We ran PBE0-D3(BJ)/SMD//B3LYP-D4 on neutral Si–O bond hydrolysis in Si(OH)F$_2$–OSiH$_3$ (SiO$_2$ cluster model) in water (1 further explicit water, in pure water, an alternative to the lowest path found, associative path) (remark: this method missed its lab check) and found that its Gibbs free energy barrier at 25 °C (largest rise from the reactants or any preceding minimum) is 65.3 kJ/mol.